First-principles data

clean (110) face of TiO2 in the rutile structure, Cl atom (bonded to Ti of the surface) of reacted SiMe3Cl (split into C3H9Si (on O) and Cl (on Ti)), coverage = 0.87/nm2 / r²SCAN ΔSCF on r²SCAN+rVV10 geometries (remark: not checked against measurements; other products may be lower) / core-level Cl 2p3/2 binding-energy shift (relative to Cl bonded to Si in gaseous SiMe3Cl) -1.42 eV / initial-state part of the Cl 2p3/2 shift (relative to Cl bonded to Si in gaseous SiMe3Cl) 0.64 eV / final-state (screening) part of the Cl 2p3/2 shift (relative to Cl bonded to Si in gaseous SiMe3Cl) -2.06 eV
HfO2(001) (monoclinic, clean surface), Cl atom (bonded to Al, and to Hf of the surface) of intact adsorbed AlMe2Cl, coverage = 0.95/nm2 / PBEsol ΔSCF on r²SCAN+rVV10 geometries (remark: not checked against measurements; the surface is metastable, as it has a lower form; a bond of the surface opens) / core-level Cl 2p3/2 binding-energy shift (relative to Cl bonded to Al in gaseous AlMe2Cl) -0.39 eV
fluorinated (111) surface of cubic bixbyite In2O3 with 3.4 bridging F atoms per nm², Cl atom (bonded to In of the surface) of reacted HCl (split into Cl (on In) and H (on O)), coverage = 0.56/nm2 / HSE06 ΔSCF on r²SCAN+rVV10 geometries (remark: not checked against measurements; other products may be lower) / core-level Cl 2p3/2 binding-energy shift (relative to Cl bonded to H in gaseous HCl) -3.47 eV
bare Ge(100) slab with p(2×2) dimer buckling, Cl atom (bonded to Ti; one of 3 alike) of intact adsorbed TiCl4, coverage = 0.78/nm2 / r²SCAN ΔSCF on r²SCAN+rVV10 geometries (remark: not checked against measurements) / core-level Cl 2p3/2 binding-energy shift (relative to Cl bonded to Ti in gaseous TiCl4) -2.98 eV / initial-state part of the Cl 2p3/2 shift (relative to Cl bonded to Ti in gaseous TiCl4) -0.93 eV / final-state (screening) part of the Cl 2p3/2 shift (relative to Cl bonded to Ti in gaseous TiCl4) -2.05 eV
hydroxylated bixbyite Y2O3(111), with 3.1 bridging OH per nm², Cl atom (in Cl3Ti; bonded to Ti, and to 2 Y of the surface; one of 2 alike) of the adsorbed product of the step O-H* + TiCl4 → O-TiCl3* + HCl, coverage 0.52 per nm² / HSE06 ΔSCF on r²SCAN+rVV10 geometries (remark: not checked against measurements; the product may have lower forms) / core-level Cl 2p3/2 binding-energy shift (relative to Cl bonded to Ti in gaseous TiCl4) -3.35 eV
clean α-Al2O3(1-102) surface, Cl atom (bonded to Al of the surface) of reacted SiMe3Cl (split into C3H9Si (on O) and Cl (on Al)), coverage = 0.82/nm2 / PBEsol ΔSCF on r²SCAN+rVV10 geometries (remark: not checked against measurements; other products may be lower) / core-level Cl 2p3/2 binding-energy shift (relative to Cl bonded to Si in gaseous SiMe3Cl) -2.22 eV
bare RuAl (110) substrate, Cl atom (in Cl3Nb; bonded to Nb; Cl-Nb 2.33 Å) of reacted NbCl5 (split into Cl3Nb (on Al and Ru) and 2 × Cl (on Al and Ru)), coverage = 1.00/nm2 / PBEsol ΔSCF on r²SCAN+rVV10 geometries (remark: not checked against measurements; other products may be lower) / core-level Cl 2p3/2 binding-energy shift (relative to Cl bonded to Nb in gaseous NbCl5, a mean over 5 such atoms, after adding the adsorbate-free surface's work function) -2.32 eV
(101) surface of α-cristobalite SiO2 with OCH3 at a coverage of 4.9 nm⁻², Cl atom (in BCl2; bonded to B; one of 2 alike) of reacted BCl3 (split into BCl2 (on O) and CH3Cl (with CH3 from the slab, with no bond to the surface)), coverage = 0.61/nm2 / r²SCAN ΔSCF on r²SCAN+rVV10 geometries (remark: not checked against measurements; other products may be lower) / core-level Cl 2p3/2 binding-energy shift (relative to Cl bonded to B in gaseous BCl3) -2.08 eV / initial-state part of the Cl 2p3/2 shift (relative to Cl bonded to B in gaseous BCl3) -1.27 eV / final-state (screening) part of the Cl 2p3/2 shift (relative to Cl bonded to B in gaseous BCl3) -0.81 eV
clean Pt(111) surface, Cl atom (bonded to Mo, and to Pt of the surface; Cl-Mo 2.73 Å, Cl-surface Pt 2.34 Å) of intact adsorbed MoO2Cl2, coverage = 0.94/nm2 / RPBE ΔSCF on r²SCAN+rVV10 geometries (remark: not checked against measurements; partly dissociated, with a bond stretched by over 18%) / core-level Cl 2p3/2 binding-energy shift (relative to Cl bonded to Mo in gaseous MoO2Cl2, after adding the adsorbate-free surface's work function) -3.37 eV
0.5 ML O(3-fold hollow)/Mo(110)-(2×1), Cl atom (in Cl4Ta; bonded to Ta; one of 2 alike) of reacted TaCl5 (split into Cl4Ta (on Mo and O) and Cl (on Mo)), coverage = 0.89/nm2 / RPBE ΔSCF on r²SCAN+rVV10 geometries (remark: not checked against measurements; other products may be lower) / core-level Cl 2p3/2 binding-energy shift (relative to Cl bonded to Ta in gaseous TaCl5, a mean over 5 such atoms, after adding the adsorbate-free surface's work function) -2.48 eV
Ir(111)-(2×2) with 0.25 ML of O in fcc sites, Cl atom (bonded to Si, and to Ir of the surface) of intact adsorbed SiMeCl3, coverage = 0.98/nm2 / RPBE ΔSCF on r²SCAN+rVV10 geometries (remark: not checked against measurements; at best metastable, as a reacted form is lower) / core-level Cl 2p3/2 binding-energy shift (relative to Cl bonded to Si in gaseous SiMeCl3, after adding the adsorbate-free surface's work function) -1.14 eV
clean Rh(111) surface, Cl atom (bonded to W, and to Rh of the surface; one of 2 alike) of intact adsorbed WCl5, coverage = 1.01/nm2 / RPBE ΔSCF on r²SCAN+rVV10 geometries (remark: not checked against measurements; includes a rearrangement of the slab; may be in another magnetic state; at best metastable, as a reacted form is lower) / core-level Cl 2p3/2 binding-energy shift (relative to Cl bonded to H in gaseous HCl, after adding the adsorbate-free surface's work function) -3.83 eV
bare NiAl (110) substrate, Cl atom (bonded to W, and to Ni of the surface) of intact adsorbed WCl6, coverage = 1.08/nm2 / r²SCAN ΔSCF on r²SCAN+rVV10 geometries (remark: not checked against measurements; partly dissociated, with a bond stretched by over 18%; may be in another magnetic state; at best metastable, as a reacted form is lower) / core-level Cl 2p3/2 binding-energy shift (relative to Cl bonded to W in gaseous WCl6, after adding the adsorbate-free surface's work function) -2.05 eV / initial-state part of the Cl 2p3/2 shift (relative to Cl bonded to W in gaseous WCl6, after adding the adsorbate-free surface's work function) 0.22 eV / final-state (screening) part of the Cl 2p3/2 shift (relative to Cl bonded to W in gaseous WCl6, after adding the adsorbate-free surface's work function) -2.27 eV
clean Cu(100) surface, Cl atom (bonded to 4 Cu of the surface) of reacted SiHCl3 (split into Cl2HSi (on Cu) and Cl (on Cu)), coverage = 0.99/nm2 / r²SCAN ΔSCF on r²SCAN+rVV10 geometries (remark: not checked against measurements; other products may be lower) / core-level Cl 2p3/2 binding-energy shift (relative to Cl bonded to Si in gaseous SiHCl3, after adding the adsorbate-free surface's work function) -3.39 eV / initial-state part of the Cl 2p3/2 shift (relative to Cl bonded to Si in gaseous SiHCl3, after adding the adsorbate-free surface's work function) 0.01 eV / final-state (screening) part of the Cl 2p3/2 shift (relative to Cl bonded to Si in gaseous SiHCl3, after adding the adsorbate-free surface's work function) -3.40 eV
bare Co(0001), Cl atom (bonded to W, and to Co of the surface) of intact adsorbed WCl5, coverage 1.19 per nm² / PBEsol ΔSCF on r²SCAN+rVV10 geometries (remark: not checked against measurements) / core-level Cl 2p3/2 binding-energy shift (relative to Cl bonded to H in gaseous HCl, after adding the adsorbate-free surface's work function) -3.47 eV
clean β-Si3N4(0001) surface, Cl atom (in Cl2Si; bonded to Si) of the adsorbed product of the step SiCl3* → SiCl2* + Cl* (earlier: Si2Cl6 dissociates at its bond to SiCl3; SiCl3 = trichlorosilyl), coverage = 0.67/nm2 / r²SCAN ΔSCF on r²SCAN+rVV10 geometries (remark: not checked against measurements; the surface is metastable, as it has a lower form; the product may have lower forms) / core-level Cl 2p3/2 binding-energy shift (relative to Cl bonded to Si in gaseous Si2Cl6) -1.13 eV / initial-state part of the Cl 2p3/2 shift (relative to Cl bonded to Si in gaseous Si2Cl6) 0.01 eV / final-state (screening) part of the Cl 2p3/2 shift (relative to Cl bonded to Si in gaseous Si2Cl6) -1.14 eV